{"formula": "substrate-free Hf0.5Zr0.5O2 film 12 cation layers thick, cut parallel to the (100) plane of the tetragonal P42/nmc crystal", "case": "indexed with a = 3.6 Å, b = 3.6 Å, c = 5.2 Å, alternating Hf/Zr layers, no adsorbates", "xc": "PBEsol on r2SCAN+rVV10 geometries", "remark": "not checked against measurements", "γ_surf (mean of both faces) [J m⁻²]": 1.28, "absolute vacuum-level difference between the two surfaces [eV]": 0.01}
{"formula": "polar o-phase (Pca21) ZrO2 (010) film with 2 layers of metal ions and vacuum on both sides", "case": "polar axis ∥ c, double-sided H2O adsorption at 2 per 27 Å² per face", "xc": "PBEsol on r2SCAN+rVV10 geometries", "remark": "the same calculation in r2SCAN+rVV10 missed its lab check", "γ_surf (mean of both faces, relative to the crystal and free H2O at 0 K) [J m⁻²]": -0.17}
{"formula": "a free-standing (210) film of 4 cation layers cut from brookite (Pbca) TiO2", "case": "indexed on a 9.2 × 5.4 × 5.1 Å cell, with 4 H2O taken up on each face per 73 Å² cell", "xc": "LDA on r2SCAN+rVV10 geometries", "remark": "the same calculation in r2SCAN+rVV10 missed its lab check", "γ_surf (mean of both faces, relative to the crystal and free H2O at 0 K) [J m⁻²]": -0.32, "mean H2O uptake energy per molecule, relative to the adsorbate-free film (negative if downhill) [eV]": -1.463}
{"formula": "unsupported (11-20)-oriented slab of 7 cation layers from the P-3m1 hexagonal polymorph of La2O3", "case": "pristine surface, indexed using lattice parameters 3.9, 3.9 and 6.1 Å", "xc": "PBEsol on r2SCAN+rVV10 geometries", "remark": "not checked against measurements", "γ_surf (mean of both faces) [J m⁻²]": 1.07, "film energy relative to the bulk hexagonal (P-3m1) phase [meV per cation]": 395.7, "absolute vacuum-level difference between the two surfaces [eV]": 0.01}
{"formula": "Pt", "sg": "Fm-3m", "case": "(335) surface, vicinal to (111), no surface reconstruction", "xc": "r2SCAN+rVV10 on rescaled PBEsol geometries", "remark": "not checked against measurements; run without spin, though a magnetic state lies lower", "γ_surf [J m⁻²]": 2.19, "expt.": "Pt (Fm-3m): mean surface energy 2.28 J/m² (at the melting point)"}
{"formula": "free-standing GaN(110) film, zinc blende (F-43m), 10 cation layers", "case": "indices based on a 4.5 × 4.5 × 4.5 Å unit cell, 2×2 supercell, coverage of 3 HF per 57 Å² on each side", "xc": "r2SCAN+rVV10", "remark": "not checked against measurements", "γ_surf (mean of both faces, relative to the crystal and free HF at 0 K) [J m⁻²]": -0.01, "energy above the bulk hexagonal wurtzite phase (P63mc) plus free HF at 0 K [meV per cation]": 11.8, "ΔE_parent−wz with bulk wurtzite (P63mc) as reference [meV per cation]": 13.6, "mean HF uptake energy per molecule, relative to the adsorbate-free film (negative if downhill) [eV]": -2.704}
{"formula": "Ir", "sg": "Fm-3m", "case": "(7 7 -1) face, vicinal to (110), no surface reconstruction", "xc": "r2SCAN+rVV10 on rescaled PBEsol geometries", "remark": "not checked against measurements; run without spin, though a magnetic state lies lower", "γ_surf [J m⁻²]": 3.45}
{"formula": "a free-standing (011) film of 3 cation layers cut from non-polar orthorhombic (Pbcn) HfO2", "case": "indexed on a 4.9 × 5.7 × 5.2 Å cell, bare", "xc": "r2SCAN on r2SCAN+rVV10 geometries", "remark": "not checked against measurements; it may have no barrier to the lower form; only metastable", "γ_surf (mean of both faces) [J m⁻²]": 2.00, "excess energy over the monoclinic bulk crystal (space group P21/c) [meV per cation]": 1669.1, "absolute vacuum-level difference between the two surfaces [eV]": 0.15}